compound, symmetry, system, method, remark, result
cubic ZnS (100) on top of Cu₂ZnGeS₄ (001), -, -, r2SCAN+rVV10 with HSE06 band edges, -, valence band step from Cu₂ZnGeS₄ to ZnS -0.0977 eV; conduction band step from Cu₂ZnGeS₄ to ZnS 1.64 eV
NiSb (101̄0) grown on Nb₃Sn (110), -, -, r2SCAN+rVV10, -, W_sep 3.06 J/m^2; shortest distance across the interface 2.57 Å; contact potential difference 1.05 eV
PtCoO₂ (011̄2)/SiGe (110) contact, -, -, r2SCAN+rVV10 with HSE06 band edges, this method failed a lab check: a barrier's change between two metals on one substrate, Schottky barrier height for electrons 0.744 eV; Schottky barrier height for holes 0.264 eV
monolayer SnO on 1T-TaSe2, -, -, r2SCAN+rVV10 with HSE06 band edges, "this method failed a lab check: a barrier's change between two contacts, against spectra", Schottky barrier height for electrons 2.63 eV; Schottky barrier height for holes 1.36 eV
NiGeTeO₆, No. 163, (0001)-oriented surface, r2SCAN+U, may be polar, E_surf 2.06 J/m^2
Pm-3m SrZrO3(100) on Pm-3m KMgF3(100), -, -, r2SCAN+rVV10 with HSE06 band edges, -, valence band step from KMgF₃ to SrZrO₃ 3.77 eV; conduction band step from KMgF₃ to SrZrO₃ -1.18 eV
Rb₂O (100) on top of MgSe (100), -, -, r2SCAN+rVV10 with HSE06 band edges, -, valence band step from MgSe to Rb₂O 2.08 eV; conduction band step from MgSe to Rb₂O 2.29 eV
AgGaTe₂ (101) on top of BP (110), -, -, r2SCAN+rVV10 with HSE06 band edges, -, valence band step from BP to AgGaTe₂ 0.660 eV; conduction band step from BP to AgGaTe₂ -0.232 eV
TiN/CdSe (0001̄), -, -, r2SCAN with HSE06 band edges, this method failed a lab check: a barrier's change between two contacts on one III–V crystal; this method failed a lab check: a barrier's change between two nitrides or other such compounds on Si or Ge, Schottky barrier height for electrons 0.663 eV; Schottky barrier height for holes 0.752 eV
Ca₂Au₂Pb, No. 127, -, r²SCAN, -, density 9.09 g cm⁻³; decomposition energy ΔE_d (compound minus competing phases) -14 meV per atom; atomization energy per atom 3.53 eV per atom; total DOS at the Fermi energy 0.37 per eV per atom
Al0.8125Ga0.1875N/Al0.5625Ga0.4375N on AlN(0001), -, -, HSE06 + SOC, this method failed a lab check: barrier for holes, valence band step from Al₀.₅₆₂₅Ga₀.₄₃₇₅N to Al₀.₈₁₂₅Ga₀.₁₈₇₅N -0.271 eV
"Al (111) grown on YPt₃ (111), coincidence cell 2", -, -, r2SCAN+rVV10, -, W_sep 4.03 J/m^2; shortest distance across the interface 2.52 Å; contact potential difference -0.230 eV